Within r2SCAN, an O atom (bonded to 1 In, 1 Ga and 1 Zn; 2.50 Å from the defect) at an O vacancy holding two H (charge +2; as one H on metal and a hydroxyl; the missing O was bonded to 1 In and 2 Ga; nearest metals Ga at 1.7 Å, In at 2.2 Å, Ga at 2.5 Å, Zn at 3.0 Å and Ga at 3.5 Å) in low-density amorphous InGaZnO₄ (5.53 g/cm³) (remark: such values missed their lab check; a learned potential made the glass) is found to have a ¹⁷O quadrupolar coupling constant C_Q of 5.56 MHz and an asymmetry ηQ of the quadrupole coupling tensor of 0.50.